DFT (r2SCAN) gives ZnGa2TeS3 (P1) a position of the strongest infrared absorption band of 309 cm-1, an IIR of the strongest band of 447 km/mol, a total IR intensity of 2139 km/mol and a highest LO frequency of the IR-active modes of 376 cm-1.
r2SCAN+U and HSE06 predicts that monoclinic O4WY (C2) has a position of the strongest infrared absorption band of 542 cm-1, an IIR of the strongest band of 906 km/mol, a total IR intensity of 6230 km/mol and a highest LO frequency of the IR-active modes of 857 cm-1.
DFT (r2SCAN) predicts that wurtzite beryllia (P63mc) has a position of the strongest infrared absorption band of 736 cm-1, an IIR of the strongest band of 1105 km/mol, a total IR intensity of 1693 km/mol and a highest LO frequency of the IR-active modes of 1112 cm-1. Experimentally, BeO (P63mc) has a zone-centre LO phonon of 32.7 THz.
DFT (r2SCAN) predicts that trigonal CuMgP2Y (P3m1) has a position of the strongest infrared absorption band of 342 cm-1, an IIR of the strongest band of 824 km/mol, a total IR intensity of 2854 km/mol and a highest LO frequency of the IR-active modes of 407 cm-1.
DFT (r2SCAN) predicts that CsSi(P2O7)F (P21) has a position of the strongest infrared absorption band of 1141 cm-1, an IIR of the strongest band of 1315 km/mol, a total IR intensity of 8264 km/mol and a highest LO frequency of the IR-active modes of 1289 cm-1.
r2SCAN+rVV10 and r2SCAN gives tetragonal Ba4Bi2S (I4/mmm) a position of the strongest infrared absorption band of 281 cm-1, an IIR of the strongest band of 752 km/mol, a total IR intensity of 1910 km/mol and a highest LO frequency of the IR-active modes of 293 cm-1.
r2SCAN+rVV10 and r2SCAN predicts that trigonal AlGaSSe (P3m1) has a position of the strongest infrared absorption band of 363 cm-1, an IIR of the strongest band of 705 km/mol, a total IR intensity of 1053 km/mol and a highest LO frequency of the IR-active modes of 445 cm-1.
r2SCAN and HSE06 gives Ba3Cu2Al2F16 (P21) a position of the strongest infrared absorption band of 606 cm-1, an IIR of the strongest band of 490 km/mol, a total IR intensity of 5877 km/mol and a highest LO frequency of the IR-active modes of 725 cm-1.
r2SCAN+rVV10 and r2SCAN predicts that tetragonal CuIn3P2Te2 (P-4m2) has a position of the strongest infrared absorption band of 296 cm-1, an IIR of the strongest band of 1236 km/mol, a total IR intensity of 2156 km/mol and a highest LO frequency of the IR-active modes of 320 cm-1.
DFT (r2SCAN) predicts that Cu2GeS3 (Cmc21) has a position of the strongest infrared absorption band of 404 cm-1, an IIR of the strongest band of 242 km/mol, a total IR intensity of 1227 km/mol and a highest LO frequency of the IR-active modes of 418 cm-1.
r2SCAN+U and HSE06 gives orthorhombic H2KO6P2V (Cmc21) a position of the strongest infrared absorption band of 1017 cm-1, an IIR of the strongest band of 2136 km/mol, a total IR intensity of 8339 km/mol and a highest LO frequency of the IR-active modes of 2557 cm-1.
DFT (r2SCAN) gives tetragonal Bi4Pd4Zr3 (I-42m) a position of the strongest infrared absorption band of 184 cm-1, an IIR of the strongest band of 554 km/mol, a total IR intensity of 1646 km/mol and a highest LO frequency of the IR-active modes of 202 cm-1.
r2SCAN+U and HSE06 gives triclinic O24Sc7V9 (P1) a position of the strongest infrared absorption band of 409 cm-1, an IIR of the strongest band of 3366 km/mol, a total IR intensity of 40056 km/mol and a highest LO frequency of the IR-active modes of 738 cm-1.
r2SCAN+U and HSE06 predicts that h-yttrium orthoferrite (P63/mmc) has a position of the strongest infrared absorption band of 336 cm-1, an IIR of the strongest band of 2592 km/mol, a total IR intensity of 4558 km/mol and a highest LO frequency of the IR-active modes of 729 cm-1.
DFT (r2SCAN) gives monoclinic As2H3LiO7 (C2/m) a position of the strongest infrared absorption band of 2722 cm-1, an IIR of the strongest band of 4448 km/mol, a total IR intensity of 12839 km/mol and a highest LO frequency of the IR-active modes of 3580 cm-1.
DFT (r2SCAN) gives beta-trilithium phosphate (Pmn21) a position of the strongest infrared absorption band of 1006 cm-1, an IIR of the strongest band of 711 km/mol, a total IR intensity of 4249 km/mol and a highest LO frequency of the IR-active modes of 1138 cm-1.
DFT (r2SCAN) predicts that Ca2MgMoN4 (Pmn21) has a position of the strongest infrared absorption band of 625 cm-1, an IIR of the strongest band of 2091 km/mol, a total IR intensity of 8345 km/mol and a highest LO frequency of the IR-active modes of 902 cm-1.
DFT (r2SCAN) predicts that rhombohedral Nb3O24P6Y (R3) has a position of the strongest infrared absorption band of 918 cm-1, an IIR of the strongest band of 10665 km/mol, a total IR intensity of 52818 km/mol and a highest LO frequency of the IR-active modes of 1285 cm-1.
DFT (r2SCAN) predicts that trigonal AlGeO3 (P-31m) has a position of the strongest infrared absorption band of 558 cm-1, an IIR of the strongest band of 1325 km/mol, a total IR intensity of 3861 km/mol and a highest LO frequency of the IR-active modes of 855 cm-1.
r2SCAN+rVV10 and r2SCAN predicts that trigonal BaCd2P2 (P-3m1) has a position of the strongest infrared absorption band of 222 cm-1, an IIR of the strongest band of 1635 km/mol, a total IR intensity of 2563 km/mol and a highest LO frequency of the IR-active modes of 284 cm-1.
DFT (r2SCAN) predicts that monoclinic B3O9RbZn4 (P2/c) has a position of the strongest infrared absorption band of 1193 cm-1, an IIR of the strongest band of 2691 km/mol, a total IR intensity of 10867 km/mol and a highest LO frequency of the IR-active modes of 1450 cm-1.
PBEsol+U gives YCu2O4 (C2/c) a position of the strongest infrared absorption band of 576 cm-1, an IIR of the strongest band of 762 km/mol, a total IR intensity of 3530 km/mol and a highest LO frequency of the IR-active modes of 637 cm-1.
r2SCAN+U and HSE06 gives Zn2CoO4 (P4122) a position of the strongest infrared absorption band of 544 cm-1, an IIR of the strongest band of 1100 km/mol, a total IR intensity of 4228 km/mol and a highest LO frequency of the IR-active modes of 687 cm-1.
r2SCAN+rVV10 and r2SCAN gives tetragonal CdMg2Se4Zn (I-42m) a position of the strongest infrared absorption band of 283 cm-1, an IIR of the strongest band of 715 km/mol, a total IR intensity of 1787 km/mol and a highest LO frequency of the IR-active modes of 334 cm-1.
DFT (r2SCAN) predicts that YBiO4 (I41/a) has a position of the strongest infrared absorption band of 566 cm-1, an IIR of the strongest band of 1254 km/mol, a total IR intensity of 4653 km/mol and a highest LO frequency of the IR-active modes of 651 cm-1.
DFT (r2SCAN) gives SrGa2Sb2O7 (R32) a position of the strongest infrared absorption band of 618 cm-1, an IIR of the strongest band of 2477 km/mol, a total IR intensity of 6742 km/mol and a highest LO frequency of the IR-active modes of 910 cm-1.
DFT (r2SCAN) predicts that monoclinic strontium metaborate (P21/c) has a position of the strongest infrared absorption band of 779 cm-1, an IIR of the strongest band of 1026 km/mol, a total IR intensity of 5736 km/mol and a highest LO frequency of the IR-active modes of 1221 cm-1.
r2SCAN+rVV10 and r2SCAN gives orthorhombic AgLaS2SeSr (Cmcm) a position of the strongest infrared absorption band of 161 cm-1, an IIR of the strongest band of 468 km/mol, a total IR intensity of 1872 km/mol and a highest LO frequency of the IR-active modes of 275 cm-1.
DFT (r2SCAN) predicts that triclinic sodium metaphosphate (P-1) has a position of the strongest infrared absorption band of 857 cm-1, an IIR of the strongest band of 598 km/mol, a total IR intensity of 2715 km/mol and a highest LO frequency of the IR-active modes of 1345 cm-1.
DFT (r2SCAN) gives pseudocubic P4Si3 (P-43m) a position of the strongest infrared absorption band of 516 cm-1, an IIR of the strongest band of 1370 km/mol, a total IR intensity of 2243 km/mol and a highest LO frequency of the IR-active modes of 532 cm-1.
DFT (r2SCAN) predicts that monoclinic C2La2N4O (C2/c) has a position of the strongest infrared absorption band of 2031 cm-1, an IIR of the strongest band of 4424 km/mol, a total IR intensity of 9922 km/mol and a highest LO frequency of the IR-active modes of 2120 cm-1.
r2SCAN+rVV10 and r2SCAN predicts that monoclinic Bi3ScSe6 (P21/m) has a position of the strongest infrared absorption band of 119 cm-1, an IIR of the strongest band of 746 km/mol, a total IR intensity of 4717 km/mol and a highest LO frequency of the IR-active modes of 230 cm-1.